crystal  symmetry  case  functional  remark  defect formation enthalpy ΔH<sub>f</sub> [eV]
GeSi4  C2  neutral Si interstitial, 30-atom cell, Ge-rich  r2SCAN meta-GGA  doubtful: it includes the strain energy of another functional's geometry  4.48
Pt2Y  Fd-3m  neutral Y vacancy, 24-atom cell, Y-rich  MACE-MPA-0 (machine-learned potential)  -  1.77
hexagonal ordered GaTe<sub>0.5</sub>Se<sub>0.5</sub>  P-6m2, #187  neutral vacant selenium site, 32-atom supercell, referenced to the pure elements  MACE-MPA-0+D3(BJ) (machine-learned potential)  -  3.00
Ga6N5P  P3m1  neutral Ga vacancy (site 6 of 6), 36-atom cell, from the pure elements  DFT (PBEsol)  -  4.59